{"compound": "MnAt2", "space_group": "P-3m1", "method": "r2SCAN+rVV10", "nearest neighbours (Mn–At) [Å]": 2.99}
{"compound": "Fe2ZrGeC", "space_group": "Cmcm", "method": "r2SCAN meta-GGA", "nearest neighbours (Fe–C) [Å]": 1.80, "nearest neighbours (Fe–Ge) [Å]": 2.37, "nearest neighbours (Zr–C) [Å]": 2.49}
{"compound": "CaTa3S6", "space_group": "P63/mcm", "method": "r2SCAN meta-GGA", "nearest neighbours (Ta–S) [Å]": 2.47, "nearest neighbours (Ca–S) [Å]": 2.80}
{"compound": "BiPd4BaAs2", "space_group": "P4/mmm", "method": "r2SCAN meta-GGA", "nearest neighbours (Pd–As) [Å]": 2.47, "nearest neighbours (Pd–Bi) [Å]": 2.81, "nearest neighbours (Ba–As) [Å]": 3.54}
{"compound": "ZnTi4SiN2", "space_group": "P-6m2", "method": "r2SCAN meta-GGA", "nearest neighbours (Ti–N) [Å]": 2.05, "nearest neighbours (Ti–Si) [Å]": 2.65, "nearest neighbours (Ti–Zn) [Å]": 2.80}
{"compound": "Cs2AgLuF6", "space_group": "Fm-3m", "method": "r2SCAN meta-GGA", "nearest neighbours (Lu–F) [Å]": 2.13, "nearest neighbours (Ag–F) [Å]": 2.45, "nearest neighbours (Cs–F) [Å]": 3.24}
{"compound": "CoSn2", "space_group": "Cmce", "method": "r2SCAN meta-GGA", "nearest neighbours (Co–Sn) [Å]": 2.68}
{"compound": "PtNi3CaB", "space_group": "P6/mmm", "method": "r2SCAN meta-GGA", "nearest neighbours (Ni–B) [Å]": 1.99, "nearest neighbours (Ni–Pt) [Å]": 2.60, "nearest neighbours (Ca–Ni) [Å]": 2.88, "nearest neighbours (Ca–Pt) [Å]": 2.94}